[r2SCAN+rVV10] PrBr3 (10-11) on a hexagonal MoTe2 (0001) substrate: work per unit area to separate the interface into two free surfaces = 0.177 J/m2, smallest cross-interface atomic separation = 3.62 Å, interface dipole barrier = -0.0341 eV
[r2SCAN+rVV10] CdZnTe2 (100) [zincblende (110)] on a hexagonal BN (0001) substrate: work per unit area to separate the interface into two free surfaces = 0.225 J/m2, smallest cross-interface atomic separation = 3.54 Å, interface dipole barrier = 0.234 eV
[r2SCAN+rVV10] I4/mcm CuAl2(211) on Cmcm Fe3Al2Si4(010): work per unit area to separate the interface into two free surfaces = 2.82 J/m2, smallest cross-interface atomic separation = 2.39 Å, work function difference (film minus the substrate) = 0.172 eV
[r2SCAN+rVV10] monoclinic HfZrO4 (001) [ferroelectric hafnia (100)] on a MgPdF6 (01-12) substrate: work per unit area to separate the interface into two free surfaces = 1.32 J/m2, smallest cross-interface atomic separation = 2.00 Å, interface dipole barrier = -0.370 eV
[r2SCAN+rVV10] V3Sb (111) on a TbVO4 (100) substrate (remark: this method failed a lab check: work of separation): work per unit area to separate the interface into two free surfaces = 2.23 J/m2
[r2SCAN+rVV10] SrCN2 (01-12) on an AlGaN2 (100) [wurtzite (11-20)] substrate: work per unit area to separate the interface into two free surfaces = 1.06 J/m2, smallest cross-interface atomic separation = 1.92 Å, interface dipole barrier = -1.48 eV
[r2SCAN+rVV10] Ta (100) on an AgAlTe2 (101) substrate (remark: this method failed a lab check: work of separation): work per unit area to separate the interface into two free surfaces = 2.22 J/m2
[r2SCAN+rVV10] P63/mmc Mg(0001) on I4/mmm BaO2(001) (remark: this method failed a lab check: work of separation): work per unit area to separate the interface into two free surfaces = 5.25 J/m2
[r2SCAN+rVV10] Cu (110) on a BaZnF4 (010) substrate (remark: this method failed a lab check: work of separation): work per unit area to separate the interface into two free surfaces = 0.507 J/m2
[r2SCAN+rVV10] AgMg (110) bonded to TaC (001): reversible work per unit area to separate the interface into two free surfaces = 1.64 J/m2, work of adhesion (capped at twice the metal surface energy) = 1.64 J/m2, equilibrium contact angle = 59.7 deg, interlayer distance at the interface = 2.51 Å
[r2SCAN+rVV10] ScGe2 (001) on a Pt2Ge (11-21) substrate: work per unit area to separate the interface into two free surfaces = 2.91 J/m2, smallest cross-interface atomic separation = 2.41 Å, work function difference (film minus the substrate) = -1.03 eV
[r2SCAN+rVV10] RbSmO2 (10-14) on a TiO2 (110) (P42/mnm) substrate: work per unit area to separate the interface into two free surfaces = 0.448 J/m2, smallest cross-interface atomic separation = 2.55 Å, interface dipole barrier = -1.25 eV
[r2SCAN+rVV10] P63/mmc MoSe2(0001) on Pm-3m RbAu(110): work per unit area to separate the interface into two free surfaces = 0.410 J/m2, smallest cross-interface atomic separation = 3.33 Å, interface dipole barrier = 0.888 eV
[r2SCAN+rVV10] Na (110) bonded to N-terminated Ti3AlN (111): reversible work per unit area to separate the interface into two free surfaces = 1.27 J/m2, work of adhesion (capped at twice the metal surface energy) = 0.526 J/m2, equilibrium contact angle = 0 deg, interlayer distance at the interface = 1.86 Å
[r2SCAN+rVV10] NdS (100) on a Sr2TiO4 (001) substrate, lattice match 2 (remark: this method failed a lab check: work of separation): work per unit area to separate the interface into two free surfaces = 0.636 J/m2
[r2SCAN+rVV10] LaZn (100) on a NaH (100) substrate, lattice match 2 (remark: this method failed a lab check: work of separation): work per unit area to separate the interface into two free surfaces = 0.799 J/m2